[r2SCAN] MgCdZnTeO6 (R3) (remark: without LO-TO splitting): top optical phonon = 715 cm⁻¹
[PET-MAD-S 1.6 (machine-learned potential)] Sc2TiN2 (R-3m) (remark: without LO-TO splitting): top optical phonon = 538 cm⁻¹
[PBEsol] orthorhombic YTaN₂O (Ima2) (remark: without LO-TO splitting): top optical phonon = 913 cm⁻¹
[r2SCAN] trigonal ZnHg₂Cu₃ (P3̄m1) (remark: without LO-TO splitting): top optical phonon = 165 cm⁻¹
[r2SCAN] monoclinic double perovskite Sr₂CrSbO₆ (C2/m) (remark: without LO-TO splitting): top optical phonon = 791 cm⁻¹
[PBEsol] hexagonal MgTa₂C (P6₃/mmc) (remark: without LO-TO splitting): top optical phonon = 692 cm⁻¹
[r2SCAN] trigonal KSrRhF₆ (P312), +1% biaxial strain in the (11-20) plane (remark: without LO-TO splitting): top optical phonon = 525 cm⁻¹
[PET-MAD-S 1.6 (machine-learned potential)] hexagonal tungsten carbide (P6̄m2) (remark: without LO-TO splitting): top optical phonon = 594 cm⁻¹
[LDA] tetragonal YZn₂Ge (P4/mmm), +2.4% biaxial strain in the (001) plane (remark: without LO-TO splitting): top optical phonon = 221 cm⁻¹
[PET-OMat-S (machine-learned potential)] tetragonal Li₂RbPS₄ (I4̄2m) (remark: without LO-TO splitting): top optical phonon = 518 cm⁻¹
[PBEsol] tetragonal Pb₂CuZnO₄ (P4/mmm) (remark: without LO-TO splitting): top optical phonon = 742 cm⁻¹
[PBEsol] hexagonal Sr₂AgCuAs₂ (P6̄m2) (remark: without LO-TO splitting): top optical phonon = 213 cm⁻¹